- a free-standing (011) film of 8 cation layers cut from monoclinic (P21/c) HfO2, with 1 × (O added as a peroxide) on each face per 37 Å² cell: r2SCAN+rVV10 (remark: not checked against measurements) mean bond length of peroxide O bound to 3 cations (at the surface) 2.30 Å, mean Bader charge of peroxide O bound to 3 cations (at the surface) -0.77 e